We ran vdW-DF-cx on Sr$_2$BiTaO$_6$ (strontium bismuth tantalum oxide) (space group R$\bar{3}$) and found that its harmonic average of the effective mass of holes over crystal directions is 0.498 m₀.
We ran GGA-PBEsol on YZnGaO$_4$ (yttrium zinc gallium oxide) (space group R3m) (+0.8% biaxial strain in the (10-10) plane) (remark: doubtful) and found that its harmonic average of the effective mass of holes over crystal directions is 1.622 m₀.
We ran rev-vdW-DF2 on Sn$_2$Zn$_2$SSe$_3$ (space group Pm) (at 2 GPa) and found that its harmonic average of the effective mass of holes over crystal directions is 0.803 m₀.
When B$_2$NP (space group Pmm2) is calculated with r2SCAN+D3(BJ), the harmonic average of the effective mass of holes over crystal directions is 0.473 m₀.
We ran GGA-PBEsol on BaSnGe$_3$O$_9$ (space group P$\bar{6}$c2) (+2.4% biaxial strain in the (10-10) plane) (remark: doubtful) and found that its harmonic average of the effective mass of holes over crystal directions is 3.008 m₀.
We ran DFT-LDA on beta-quartz silica (-1.2% biaxial strain in the (0001) plane) (remark: doubtful) and found that its harmonic average of the effective mass of holes over crystal directions is 2.140 m₀.
We ran r²SCAN on Cd$_4$Se$_2$STe (space group Pmm2) (remark: doubtful) and found that its harmonic average of the effective mass of holes over crystal directions is 0.257 m₀.
When Ca$_2$ZnO$_2$Cl$_2$ (space group I4/mmm) is calculated with GGA-PBEsol, the harmonic average of the effective mass of holes over crystal directions is 0.700 m₀.
We ran RPBE on Ba2AlTaO6 (space group P4/mmm) (remark: doubtful) and found that its harmonic average of the effective mass of holes over crystal directions is 1.369 m₀.
We ran GGA-PBEsol on H$_2$ZrWO$_6$ (space group R$\bar{3}$) and found that its harmonic average of the effective mass of holes over crystal directions is 0.749 m₀.
When Ga$_2$Al$_2$PAs$_3$ (space group P$\bar{4}$m2) (+0.5% biaxial strain in the (001) plane) is calculated with DFT-LDA, the harmonic average of the effective mass of holes over crystal directions is 0.170 m₀.
We ran GGA-PBEsol on Zn4TeSe2S (space group P-42m) and found that its harmonic average of the effective mass of holes over crystal directions is 0.229 m₀, its VRH shear modulus G is 28.42 GPa, its E$_{VRH}$ is 74.21 GPa, its elastic tensor component C$_{11}$ is 87.59 GPa and its elastic tensor component C$_{12}$ is 51.53 GPa.